First-principles data

When LaCu4In (space group F-43m, No. 216) is calculated with HSE06, the theoretical direct band gap is 0.613 eV and the mh* (harmonic average over directions) is 0.168 m0.
We ran rVV10 on Cr4Ru (space group I4/m, No. 87) (+2% isotropic strain within the (001) plane) and found that its mean density of states in a window of roughly ±0.2 eV centred on EF is 1.220 states/eV per atom.
We ran r²SCAN on CdZn3GeO6 (space group R3m, No. 160) (same cell size and shape as CdZn3SnO6) and found that its mean nearest-neighbor separation is 2.001 Å and its Ge-site bond length averaged over the 7 nearest neighbours is 2.094 Å.
When IrSbP (space group P2_1/c, No. 14) (+3% isotropic strain within the (001) plane) is calculated with DD-RSH-CAM+SOC, the theoretical direct band gap is 0.971 eV.